Computed values

Calculations on a T-phase (P42/nmc) HfO2 (001) film with 6 layers of metal ions and vacuum on both sides (planes indexed in a 3.6 Å × 3.6 Å × 5.2 Å cell, no surface passivation, after in-plane cell relaxation, using pre-relaxation areas) with r2SCAN+rVV10 (remark: not checked against measurements) yield an energy of the crystal that it was cut from relative to the bulk monoclinic (P21/c) phase of 127.8 meV per cation.

Calculations on a free-standing ZrO2 slab (parent phase: polar orthorhombic Pca21, orientation: (011), cation layers: 8) (polar c axis, 1×2 supercell, 1 OH⁻ adsorbed on the positive surface and as many H⁺ on the negative surface per 76 Å² cell) with PBEsol on r2SCAN+rVV10 geometries (remark: not checked against measurements) yield an energy of the crystal that it was cut from relative to the bulk monoclinic (P21/c) phase of 52.3 meV per cation.

With r2SCAN on r2SCAN+rVV10 geometries, we obtain for a free-standing (110) film of 2 cation layers cut from tetragonal (P42/nmc) Hf0.5Zr0.5O2 (indexed on a 3.6 × 3.6 × 5.2 Å cell, Hf and Zr in alternate planes, in-plane lattice relaxed, with areas as cut, bare, held to its symmetry) (remark: not checked against measurements) an energy of the crystal that it was cut from relative to the bulk monoclinic (P21/c) phase of 114.1 meV per cation.